α-Al₂O₃ (R-3c), F–vacancy complex (F_O–V_Al), charge 0, spin 1, about C1 symmetry, nucleus: Al with 6 O at 1.82 to 1.98 Å, 1.93 Å from the atom with the most spin | DD-PBE0 on HSE06 geometries (remark: the isotropic part lacks core polarization) | ²⁷Al isotropic hyperfine coupling constant -12.6 MHz | ²⁷Al anisotropic hyperfine constant b (A∥ = a + 2b) 0.69 MHz